When Ta$_{2}$NbN$_{3}$ [Cm] is calculated with r²SCAN, the atomic volume is 10.8 Å³/atom.
When CuAu-ordered GaAlN$_{2}$ is calculated with r²SCAN, the conduction-band effective mass is 0.26 m_e.